BEEF-vdW run on (001) Sn6Fe4Mg surface [I-42m, tetragonal], 9.5-Å-thick slab (remark: doubtful) finished: spin polarisation near the Fermi level = -39.78 %
r2SCAN run on six-layer hexagonal RuBaO3, titanium at the ruthenium position (site 2 of 2), on 1 of 6 sublattice sites finished: spin polarisation near the Fermi level = -28.95 %, largest spin moment on one atom = 1.479 μB
N12 run on CuFeBa4O4F4 [Cmmm, orthorhombic] (remark: doubtful) finished: spin polarisation near the Fermi level = -29.78 %
r2SCAN+rVV10 run on Co2MnSi [P4/mmm, tetragonal], neutral manganese vacancy, calculated in a cell of 32 atoms (remark: doubtful: the average over energy may be far from the value at the Fermi level itself, and can even change the other way) finished: spin polarisation near the Fermi level = 42.24 %
r2SCAN+rVV10 run on Mn5B2Ge [Fmmm, orthorhombic], sulfur at the boron position, on 1 of 8 sublattice sites (remark: doubtful: the cells may be in different spin or electronic states, so their differences needn't come from the stated change) finished: spin polarisation near the Fermi level = 15.95 %, net spin moment of the cell = 45.43 μB
HSE06 run on (010) Ni3CoFe2 surface [Cmmm, orthorhombic], 5.2-Å-thick slab (remark: doubtful) finished: spin polarisation near the Fermi level = -30.50 %
HSE06 run on orthorhombic MnNiGe [Pnma], (010) surface, 7.3 Å film finished: spin polarisation near the Fermi level = -19.00 %, largest spin moment on one atom = 4.360 μB
r2SCAN run on Al4Cu5Ni [P3m1, trigonal], tin at the aluminum position (site 1 of 4), doped with 25% tin finished: spin polarisation near the Fermi level = -26.46 %
r2SCAN run on (100) Cu2NiMn surface [I-4m2, tetragonal], 3.6-Å-thick slab (remark: doubtful) finished: spin polarisation near the Fermi level = -12.15 %
BLYP run on AlFeRuMn [R3m, rhombohedral], neutral iron vacancy, calculated in a cell of 32 atoms finished: spin polarisation near the Fermi level = -4.17 %, net spin moment of the cell = 0.509 μB, largest spin moment on one atom = 2.375 μB
r2SCAN+rVV10 run on NbRhCo2 [P4/mmm], Fe substituting for Rh, 1 in 8 finished: spin polarisation near the Fermi level = -69.15 %, net spin moment of the cell = 14.98 μB, largest spin moment on one atom = 2.324 μB
HSE06 run on (010) Cu4NiCo surface [Cm, monoclinic], 3.7-Å-thick slab (remark: doubtful) finished: spin polarisation near the Fermi level = -11.32 %